Crystal, Symmetry, Case, Theory, Remark, Substitution energy [eV]
Cd7S6Se, P1, "Hg substituting for Cd (site 4 of 7), 1 in 14", HSE06, doubtful: it includes the strain energy of another functional's geometry, 1.06
As2Ga5InP4, "C222, orthorhombic", "Zn at the Ga position (Zn_Ga) (site 1 of 3), 1 in 10", r²SCAN+D3(BJ), -, 0.90
BaPtSrZn, "R3m, rhombohedral", "Ca at the Sr position (Ca_Sr), 1 in 7", PET-OMAD-S (machine-learned potential), -, 0.03
TlSe-type GaInTe2, -, "Cd at the Ga position (Cd_Ga), 1 in 8", GGA-PBEsol, -, 0.05
Ti5Al2N3, R-3m, "Zr substituting for Ti (site 2 of 3), 1 in 20", GGA-PBEsol, -, 0.51
La2Lu2O9Y2, "P-3m1, trigonal", "Zr at the Y position (Zr_Y), 1 in 6", GGA-PBEsol, -, 1.72
Ba3SiO5 (tribarium silicate), "I4/mcm, tetragonal", "Na at the Si position (Na_Si), 1 in 4", r²SCAN+rVV10, -, 11.79
Ge7SSe3Te3, Cm, "Sb substituting for Ge (site 2 of 7), 1 in 28", r²SCAN+SOC, doubtful: it includes the strain energy of another functional's geometry, 0.81
TiAl2, Cmmm, "Sn substituting for Al (site 1 of 3), 1 in 24", PET-MAD-S 1.6 (machine-learned potential), -, 0.85
AlNb2Sc, "P4/mmm, tetragonal", "Ti at the Sc position (Ti_Sc), 1 in 8", BEEF-vdW, doubtful: it includes the strain energy of another functional's geometry, -0.22
1T-vanadium diselenide, -, "P at the Se position (P_Se), 1 in 18", LDA, doubtful: it includes the strain energy of another functional's geometry, 0.82
palmierite-type Ba3Nb2O8, R-3m, "Er substituting for Nb, 1 in 4", GGA-PBEsol, -, 4.97
Ag2S3SnTeZn, "P1, triclinic", "As at the S position (As_S) (site 2 of 2), 1 in 15", r²SCAN, -, 1.53
As3In8P4Sb, "P3m1, trigonal", "Ge at the As position (Ge_As) (site 3 of 3), 1 in 9", LDA, doubtful: it includes the strain energy of another functional's geometry, 1.02
rock-salt zirconium monocarbide, -, "Mo at the Zr position (Mo_Zr), 1 in 16", GGA-PBEsol, -, 1.85
C3CrMoW, "P-6, hexagonal", "Ni at the Cr position (Ni_Cr), 1 in 6", HSE06, -, 2.27
Al4Co2IrNi, "R-3m, rhombohedral", "Ge at the Al position (Ge_Al) (next to 6 Al, 4 Co, 3 Ir and 1 Ni), 1 in 16", PET-OMat-S (machine-learned potential), -, 1.32
InPt9Ti2, "P4/mmm, tetragonal", "W at the Ti position (W_Ti), 1 in 4", PET-OMat-S (machine-learned potential), -, 2.72
CsHP, "P1, triclinic", "K at the Cs position (K_Cs) (10-fold site), 1 in 12", LDA, doubtful: it includes the strain energy of another functional's geometry, 0.27
BiSb2Te3, "P-3m1, trigonal", "N at the Te position (N_Te) (next to 3 Sb), 1 in 18", LDA, doubtful: it includes the strain energy of another functional's geometry, 2.25
AsIn4PSb2, "P3m1, trigonal", "Te at the As position (Te_As), 1 in 4", LDA, doubtful: it includes the strain energy of another functional's geometry, 0.23
AlGa5Sb6, "Pmm2, orthorhombic", "Sn at the Ga position (Sn_Ga) (site 2 of 3), 1 in 10", PET-OMat-S (machine-learned potential), -, 0.63
Be2Hf, "P6/mmm, hexagonal", "Li at the Be position (Li_Be), 1 in 24", MS-B86bl, -, 1.84
F6PdSb, "Fm-3m, cubic", "Bi at the Sb position (Bi_Sb), 1 in 4", MS-B86bl, doubtful: it includes the strain energy of another functional's geometry, -0.60
CaSeO3 (calcium selenite), "P21/c, monoclinic", "P at the O position (P_O) (site 2 of 3), 1 in 24", r²SCAN, -, 5.57
Ag2SiS3, Cmc21, "Ga substituting for Si, 1 in 6", r²SCAN, -, 0.46
beta-SeO2, Pmc21, "Ir substituting for Se (site 2 of 2), 1 in 8", r²SCAN+rVV10, doubtful, 2.47
VMoC, Pca21, "B substituting for C, 1 in 8", PET-MAD-S 1.6 (machine-learned potential), -, 0.52
theta-manganese mononitride, -, "Sb at the Mn position (Sb_Mn), 1 in 16", HSE06, -, 2.24
NiRuY2, "P4/mmm, tetragonal", "Ta at the Y position (Ta_Y), 1 in 16", MACE-MPA-0 (machine-learned potential), -, 0.21
D022 vanadium trialuminide, -, "Rh at the vanadium position (Rh_V), 1 in 9", HSE06, -, -0.55
Ba4PdZn3, "Pmm2, orthorhombic", "Hg at the Zn position (Hg_Zn) (site 3 of 3), 1 in 12", AM05, doubtful: it includes the strain energy of another functional's geometry, -1.02